formula	symmetry	system	functional	largest on-site spin moment [μ_B]
C6H6Cl6FeO9Ru2	P-1, #2	at 1 GPa	r2SCAN	3.494